Calculated properties

compound & symmetry & case & method & remark & result \\
\hline
NbTaLi2O6 & R3 & - & PBEsol & - & computed band gap 3.53 eV \\
PbMgSeTe & R3m & neutral vacancy on the Te sublattice, relative to the pure elements, supercell of 28 atoms & LDA & doubtful: it includes the strain energy of another functional's geometry & formation energy 1.92 eV \\
WSeTe & P63mc & neutral Te self-interstitial, calculated in a cell of 24 atoms & r²SCAN+D3(BJ) & - & largest shift of a host atom 2.658 Å \\
GeSiN2O & Cc & (010) surface, 8.4 Å film & HSE06@PBE & - & electron affinity 3.68 eV \\